LAK ΔSCF on r2SCAN geometries predicts that an In atom (with a share of the trapped electrons; neighbours O at 2.13, 2.13 and 2.18 Å; nearest metal Zn at 3.04 Å; 1.7 Å from the defect) at an O vacancy (charge 0; the missing O was bonded to 2 In, 1 Ga and 1 Zn; nearest metals In at 1.7 Å, Ga at 1.8 Å, Zn at 2.2 Å, In at 2.4 Å and In at 3.4 Å) in amorphous oxide with a metal composition of In:Ga:Zn = 3:2:1 (remark: not checked against measurements; a learned potential made the glass) has a core-level In 3d binding-energy shift (relative to its element's mean in the defect-free film) of -0.30 eV.